Calculated properties

- KCr3Ir2S8 (C2/m), (40-1) surface: r2SCAN (remark: may be polar) surface energy 0.68 J/m²
- RuBe8Ge7P16(001) slab (P-4): r2SCAN (remark: may be polar) surface energy 1.39 J/m²
- Hf5Zr4N10(0001) slab (P63/mmc): r2SCAN surface energy 0.29 J/m²
- Ti16N17(301) slab (P-1): r2SCAN+rVV10 surface energy 1.80 J/m²
- Mg2ZnP2(111) slab (I-42d): r2SCAN surface energy 0.74 J/m²
- Hf2ReRh(111) slab (Fm-3m): r2SCAN surface energy 2.73 J/m²
- ZnInGaON2 (Cc), (310) surface: r2SCAN surface energy 1.44 J/m²
- IrSe2(211) slab (Pa-3): r2SCAN surface energy 0.48 J/m²
- γ''-NbNi3 (I4/mmm), (110) surface, no spin: r2SCAN surface energy 2.76 J/m²
- Pt2SbP7F24(02-21) slab (R3m): r2SCAN+rVV10 surface energy 0.13 J/m²
- Ag2In2Te3S(001) slab (C2): r2SCAN+rVV10 surface energy 0.43 J/m²
- CdZnTe2 (P-4m2), (100) surface: r2SCAN+rVV10 surface energy 0.40 J/m²